* trigonal Pt2Bi3Te in No. 164: r2SCAN+rVV10 reflectance (λ = 450 nm) 61 %, reflectance (λ = 550 nm) 61 %, reflectance (λ = 633 nm) 66 %, reflectance (λ = 650 nm) 67 %
* trigonal YPd2ZnGa2 in No. 164: r2SCAN reflectance (λ = 450 nm) 44 %, reflectance (λ = 550 nm) 65 %, reflectance (λ = 633 nm) 69 %, reflectance (λ = 650 nm) 68 %
* orthorhombic SrPd in No. 63: r2SCAN reflectance (λ = 450 nm) 43 %, reflectance (λ = 550 nm) 44 %, reflectance (λ = 633 nm) 46 %, reflectance (λ = 650 nm) 47 %
* rhombohedral Mg4CuAu3 in No. 166: r2SCAN reflectance (λ = 450 nm) 85 %, reflectance (λ = 550 nm) 87 %, reflectance (λ = 633 nm) 86 %, reflectance (λ = 650 nm) 85 %